Computed values

Compound & Space group & Theory & Result \\
\hline
Ag$_2$PuS$_6$Sc$_2$ & C2/m & r2SCAN & hole mass (at 18° from [101]) 0.82 m_e; hole mass (at 17° from [10−1]) 1.1 m_e; hole mass (along b) 2.8 m_e \\
K2NiZr2F12·6H2O & P21/c & r2SCAN+U & elastic constant (C46) -2.2 GPa \\